{"formula": "Zn2BaSb2", "sg": "Pnma, No. 62", "xc": "r²SCAN with spin–orbit coupling", "remark": "The undoped crystal's own electrons and holes change the coefficient by 10 μV/K or more up to 10¹⁹ per cm³ at 300 K, up to 10²⁰ at 600 K and up to 10²⁰ at 900 K, and the second set's often at heavier doping and lower temperature too. Those values, of which some even have their sign reversed, hang on the overlap, and on giving electrons and holes the same relaxation time. r2SCAN can close a real gap. HSE06 gives these bands a gap of 0.05 eV", "undoped conductivity over relaxation time (a, 300 K) [×10¹⁸ per Ω m s]": 1.8, "undoped conductivity over relaxation time (a, 600 K) [×10¹⁸ per Ω m s]": 3.1, "undoped conductivity over relaxation time (a, 900 K) [×10¹⁸ per Ω m s]": 4.8, "undoped conductivity over relaxation time (b, 300 K) [×10¹⁸ per Ω m s]": 3.6, "undoped conductivity over relaxation time (b, 600 K) [×10¹⁸ per Ω m s]": 8.1, "undoped conductivity over relaxation time (b, 900 K) [×10¹⁸ per Ω m s]": 13}
{"formula": "chalcopyrite BeGeAs2", "xc": "r²SCAN with spin–orbit coupling", "remark": "The undoped crystal's own electrons and holes change the coefficient by 10 μV/K or more up to 10¹⁸ per cm³ at 900 K, and the second set's often at heavier doping and lower temperature too. Those values hang on the gap, and on giving electrons and holes the same relaxation time. r2SCAN usually makes a gap too narrow. HSE06 gives these bands a gap of 1.19 eV", "undoped conductivity over relaxation time (600 K) [×10¹⁸ per Ω m s]": 0.0016, "undoped conductivity over relaxation time (900 K) [×10¹⁸ per Ω m s]": 0.046}
{"formula": "InBiSe2", "sg": "R3m, No. 160", "xc": "r²SCAN with spin–orbit coupling", "remark": "The undoped crystal's own electrons and holes change the coefficient by 10 μV/K or more up to 10¹⁸ per cm³ at 300 K, up to 10¹⁹ at 600 K and up to 10²⁰ at 900 K, and the second set's often at heavier doping and lower temperature too. Those values hang on the gap, and on giving electrons and holes the same relaxation time. r2SCAN usually makes a gap too narrow. HSE06 gives these bands a gap of 0.20 eV", "undoped conductivity over relaxation time (a, 300 K) [×10¹⁸ per Ω m s]": 0.049, "undoped conductivity over relaxation time (a, 600 K) [×10¹⁸ per Ω m s]": 0.91, "undoped conductivity over relaxation time (a, 900 K) [×10¹⁸ per Ω m s]": 3.5, "undoped conductivity over relaxation time (c, 300 K) [×10¹⁸ per Ω m s]": 0.026, "undoped conductivity over relaxation time (c, 600 K) [×10¹⁸ per Ω m s]": 0.69, "undoped conductivity over relaxation time (c, 900 K) [×10¹⁸ per Ω m s]": 3.3}
{"formula": "Cu2ZnSnS4", "sg": "Pmn21", "xc": "HSE06 with spin–orbit coupling", "undoped conductivity over relaxation time (900 K) [×10¹⁸ per Ω m s]": 0.0028}
{"formula": "wurtz-stannite GaCd2AgSe4", "xc": "HSE06 with spin–orbit coupling", "undoped conductivity over relaxation time (a, 900 K) [×10¹⁸ per Ω m s]": 0.00049, "undoped conductivity over relaxation time (b, 900 K) [×10¹⁸ per Ω m s]": 0.00053, "undoped conductivity over relaxation time (c, 900 K) [×10¹⁸ per Ω m s]": 0.00055}
{"formula": "YAsSe", "sg": "Pnma, No. 62", "xc": "r²SCAN with spin–orbit coupling", "remark": "The undoped crystal's own electrons and holes change the coefficient by 10 μV/K or more up to 10¹⁹ per cm³ at 300 K, up to 10²⁰ at 600 K and up to 10²⁰ at 900 K, and the second set's often at heavier doping and lower temperature too. Those values, of which some even have their sign reversed, hang on the gap, and on giving electrons and holes the same relaxation time. r2SCAN usually makes a gap too narrow. HSE06 gives these bands a gap of 0.10 eV", "undoped conductivity over relaxation time (a, 300 K) [×10¹⁸ per Ω m s]": 0.095, "undoped conductivity over relaxation time (a, 600 K) [×10¹⁸ per Ω m s]": 0.44, "undoped conductivity over relaxation time (a, 900 K) [×10¹⁸ per Ω m s]": 1.0, "undoped conductivity over relaxation time (b, 300 K) [×10¹⁸ per Ω m s]": 3.6, "undoped conductivity over relaxation time (b, 600 K) [×10¹⁸ per Ω m s]": 17, "undoped conductivity over relaxation time (b, 900 K) [×10¹⁸ per Ω m s]": 38}
{"formula": "SnTi2CaO6", "sg": "Amm2, No. 38", "xc": "r²SCAN with spin–orbit coupling", "undoped conductivity over relaxation time (900 K) [×10¹⁸ per Ω m s]": 5.2e-05}
{"formula": "Ca2Ba2P2O", "sg": "I4/mmm, No. 139", "xc": "HSE06 with spin–orbit coupling", "undoped conductivity over relaxation time (a, 600 K) [×10¹⁸ per Ω m s]": 0.00012, "undoped conductivity over relaxation time (a, 900 K) [×10¹⁸ per Ω m s]": 0.0077, "undoped conductivity over relaxation time (c, 600 K) [×10¹⁸ per Ω m s]": 2e-05, "undoped conductivity over relaxation time (c, 900 K) [×10¹⁸ per Ω m s]": 0.0012}
{"formula": "Ga2MgTe4", "sg": "I-4, No. 82", "xc": "r²SCAN with spin–orbit coupling", "undoped conductivity over relaxation time (a, 900 K) [×10¹⁸ per Ω m s]": 0.00061, "undoped conductivity over relaxation time (c, 900 K) [×10¹⁸ per Ω m s]": 0.00060}
{"formula": "GaYTe3", "sg": "Ama2, No. 40", "xc": "r²SCAN with spin–orbit coupling", "remark": "The undoped crystal's own electrons and holes change the coefficient by 10 μV/K or more up to 10¹⁸ per cm³ at 600 K and up to 10¹⁹ at 900 K, and the second set's often at heavier doping and lower temperature too. Those values hang on the gap, and on giving electrons and holes the same relaxation time. r2SCAN usually makes a gap too narrow. HSE06 gives these bands a gap of 0.84 eV", "undoped conductivity over relaxation time (300 K) [×10¹⁸ per Ω m s]": 6.4e-05, "undoped conductivity over relaxation time (600 K) [×10¹⁸ per Ω m s]": 0.023, "undoped conductivity over relaxation time (900 K) [×10¹⁸ per Ω m s]": 0.21}
{"formula": "hexagonal ErH3", "xc": "HSE06 hybrid DFT", "undoped conductivity over relaxation time (a, 300 K) [×10¹⁸ per Ω m s]": 0.048, "undoped conductivity over relaxation time (a, 600 K) [×10¹⁸ per Ω m s]": 0.53, "undoped conductivity over relaxation time (a, 900 K) [×10¹⁸ per Ω m s]": 1.5, "undoped conductivity over relaxation time (c, 300 K) [×10¹⁸ per Ω m s]": 0.050, "undoped conductivity over relaxation time (c, 600 K) [×10¹⁸ per Ω m s]": 0.54, "undoped conductivity over relaxation time (c, 900 K) [×10¹⁸ per Ω m s]": 1.5}
{"formula": "ordered In0.875Ga0.125P", "sg": "F-43m, No. 216", "xc": "HSE06 with spin–orbit coupling", "undoped conductivity over relaxation time (900 K) [×10¹⁸ per Ω m s]": 0.00083}